PET-OMat-S (machine-learned potential) run on W2MoGeC4 (P3m1), (11-20) in-plane biaxial strain of -1% finished: strain energy per atom = 2.346 meV per atom, average in-plane normal stress (+ tensile, − compressive) = -2.819 GPa
HSE06 run on geversite (platinum diantimonide), ε_biax = -2.25% in the (001) plane, all other strains zero finished: strain energy per atom = 24.06 meV per atom, average in-plane normal stress (+ tensile, − compressive) = -8.066 GPa
PET-MAD-S 1.6+D3(BJ) (machine-learned potential) run on Li2TiN2 (P-3m1), +1.2% uniaxial strain parallel to [1-100] finished: strain energy per atom = 1.260 meV per atom, uniaxial tensile stress (negative in compression) = 3.997 GPa
r2SCAN run on aluminium tetraoxycarbide (Cmc21), -2% uniaxial strain parallel to [010] finished: strain energy per atom = 2.053 meV per atom, uniaxial tensile stress (negative in compression) = -2.635 GPa
PBEsol run on In2Ga4PAs5 (Pmm2), -1.2% uniaxial strain parallel to [001] finished: strain energy per atom = 0.733 meV per atom, uniaxial tensile stress (negative in compression) = -0.808 GPa
PET-OMat-S+D3(BJ) (machine-learned potential) run on trigonal elemental selenium (P3121), (0001) in-plane biaxial strain of +1.5% finished: strain energy per atom = 1.066 meV per atom, average in-plane normal stress (+ tensile, − compressive) = 0.441 GPa
MACE-MPA-0 (machine-learned potential) run on TiAg3 (P63/mmc), (0001) in-plane biaxial strain of +1% finished: strain energy per atom = 1.657 meV per atom, average in-plane normal stress (+ tensile, − compressive) = 1.472 GPa
r2SCAN+D3(BJ)-ATM run on NiAs-type MgTe (P63/mmc), +1.5% biaxial strain in the (0001) plane, other dimensions held finished: strain energy per atom = 4.486 meV per atom, average in-plane normal stress (+ tensile, − compressive) = 1.791 GPa
PET-OMAD-S (machine-learned potential) run on antifluorite dipotassium sulfide, +2% uniaxial strain parallel to [111] finished: strain energy per atom = 0.981 meV per atom, uniaxial tensile stress (negative in compression) = 0.477 GPa
HSE06 run on In2SnS (I-42d), ε = +2.25% along [110], all other strain components zero finished: strain energy per atom = 4.038 meV per atom, uniaxial tensile stress (negative in compression) = 1.718 GPa
PBEsol run on Cs3H2F (Immm), ε_biax = +1.5% in the (001) plane, all other strains zero finished: strain energy per atom = 1.285 meV per atom, average in-plane normal stress (+ tensile, − compressive) = 0.461 GPa
GFN1-xTB (tight binding) run on CoNi3Si8 (Pm-3m), ε = -2.25% along [110], all other strain components zero finished: strain energy per atom = 3.399 meV per atom, uniaxial tensile stress (negative in compression) = -3.671 GPa
PBEsol run on B2PSb (R3m), ε_biax = +4.5% in the (11-20) plane, all other strains zero finished: strain energy per atom = 56.47 meV per atom, average in-plane normal stress (+ tensile, − compressive) = 12.54 GPa
PET-OMat-S (machine-learned potential) run on delta′-NbN (P63/mmc), -0.5% biaxial strain in the (11-20) plane finished: strain energy per atom = 1.114 meV per atom, average in-plane normal stress (+ tensile, − compressive) = -3.198 GPa
GFN1-xTB (tight binding) run on SnGeSi (C2/m), (100) in-plane biaxial strain of -1.6% finished: strain energy per atom = 4.931 meV per atom, average in-plane normal stress (+ tensile, − compressive) = -1.854 GPa
GFN1-xTB (tight binding) run on B20 cobalt monosilicide, -1.2% uniaxial strain parallel to [110] finished: strain energy per atom = 1.047 meV per atom, uniaxial tensile stress (negative in compression) = -2.474 GPa
LDA run on PbCdSn2Se4 (P2/m), (001) in-plane biaxial strain of +1.6% finished: strain energy per atom = 3.199 meV per atom, average in-plane normal stress (+ tensile, − compressive) = 1.245 GPa
r2SCAN run on Ba3SrNb2O9 (P-3m1), (10-10) in-plane biaxial strain of -4.5% finished: strain energy per atom = 36.78 meV per atom, average in-plane normal stress (+ tensile, − compressive) = -8.691 GPa
PET-OMAD-S (machine-learned potential) run on B2 PdCu (Pm-3m), (111) in-plane biaxial strain of -1.5% finished: strain energy per atom = 6.480 meV per atom, average in-plane normal stress (+ tensile, − compressive) = -5.457 GPa
r2SCAN run on BaSr2ZnSi2O8 (P-3m1), -2.25% biaxial strain in the (11-20) plane, other dimensions held finished: strain energy per atom = 12.74 meV per atom, average in-plane normal stress (+ tensile, − compressive) = -7.343 GPa
rev-vdW-DF2 run on boron monoselenide (R-3m), ε_biax = +2% in the (0001) plane, all other strains zero finished: strain energy per atom = 10.44 meV per atom, average in-plane normal stress (+ tensile, − compressive) = 4.946 GPa
WC run on Ga5AlP4As2 (P3m1), -1% uniaxial strain parallel to [11-20] finished: strain energy per atom = 0.814 meV per atom, uniaxial tensile stress (negative in compression) = -1.167 GPa
PET-OMAD-S (machine-learned potential) run on Ga2Se2Te (I41md), ε = -3% along [001], all other strain components zero finished: strain energy per atom = 2.717 meV per atom, uniaxial tensile stress (negative in compression) = -1.071 GPa
PET-OMAD-S (machine-learned potential) run on Nb4Mo (I4/m), (001) in-plane biaxial strain of +1% finished: strain energy per atom = 2.663 meV per atom, average in-plane normal stress (+ tensile, − compressive) = 2.498 GPa